## ordered ZnSe0.25S0.75 [#215], substitutional H on the Se site (HSe), ordered phase of the alloy
HSE06 results
distance from the H atom to its nearest neighbour, Zn (charge +1): 1.78 Å
displacement of the H atom from the lattice site (charge +1): 0.73 Å
distance from the H atom to its nearest neighbour, Zn (charge -1): 1.69 Å
displacement of the H atom from the lattice site (charge -1): 1.21 Å

## gas-phase reaction Sn(CH3)Cl3 + HCl → SnCl4 + CH4
ωB97M-V//ωB97X-D3(BJ) results
Eckart tunneling factor at the highest transition state (100 °C): 3.7
Eckart tunneling factor at the highest transition state (200 °C): 2.1
Eckart tunneling factor at the highest transition state (300 °C): 1.6
Eckart tunneling factor at the highest transition state (400 °C): 1.4

## reaction Al(CH3)3* → Al(CH3)2* + CH3* on Al-terminated RuAl(100) whose surface already holds 11.2 CO per nm², lateral cell area: 1.07 nm²
optB88-vdW//rev-vdW-DF2 results
remark: the same calculation in rev-vdW-DF2 missed its lab check on clean surfaces' barriers; the layer rearranges into a higher form than its reference, and a lower one may exist; an adsorbed state may be short-lived; the surface itself rearranges; the path may rise further; only an estimate, as no saddle converged
reverse activation barrier from the separately adsorbed products: 2.38 eV

## fully dehydroxylated, siloxane-bridged α-quartz SiO2(0001) following uptake of 2.8 HCl/nm² on the clean surface, reaction HCl(g) → HCl(surface, split or whole), A = 1.44 nm² per surface cell
HSE06//r2SCAN+rVV10 results
remark: not checked against measurements; a rebuilt layer, which a real surface needn't reach
mean reaction energy (from zero up to this coverage): -0.61 eV
mean reaction energy (from 1.4 per nm² up to this coverage): -0.51 eV